DFT results

Ni4Ca7Ge13 (space group P4/m, no. 83) | DFT (r2SCAN) | ρλ product along the least favorable axis: 47.7 ×10⁻¹⁶ Ω m²
GaIrRhHf (space group I-4m2, no. 119) | DFT (r2SCAN) | ρλ product along the least favorable axis: 98.4 ×10⁻¹⁶ Ω m²
LaPdZn2Ga (space group Imm2) | DFT (r2SCAN) | ρλ product along the least favorable axis: 17.5 ×10⁻¹⁶ Ω m²
ScAu5 (space group C2/m) | DFT (r2SCAN) | ρλ product along the least favorable axis: 15.4 ×10⁻¹⁶ Ω m²
PtFr4O4 (space group I4/m, no. 87) | r2SCAN+rVV10 | ρλ product along the least favorable axis: 468 ×10⁻¹⁶ Ω m² | charge-current spin polarization P_j: -100 %
Ag7Al3 (space group Pmm2) | DFT (r2SCAN) | ρλ product along the least favorable axis: 19.0 ×10⁻¹⁶ Ω m²
SnCu2Pd8 (space group C2/m, no. 12) | DFT (r2SCAN) | ρλ product along the least favorable axis: 16.3 ×10⁻¹⁶ Ω m²
BaMg2Ag2In2 (space group R-3m) | DFT (r2SCAN) | ρλ product along the least favorable axis: 67.7 ×10⁻¹⁶ Ω m²